r2SCAN+rVV10 on r2SCAN geometries predicts that (100) cleavage through a layer of interstitial He in Cu in Fm-3m (He coverage 3.92 atoms nm⁻² or 1 per 4 primitive 1×1 cells, no net cell charge, cleavage through a 1.79 Å interlayer gap) (remark: not checked against measurements) has a change in rigid work of separation per He atom relative to the pure crystal of -2.43 eV, a σ_max of the rigid traction–separation curve (estimated at the r²SCAN peak position) of 14.4 GPa and a relative change in peak traction compared with the pure crystal, estimated at the r2SCAN peak opening of -42.9 %.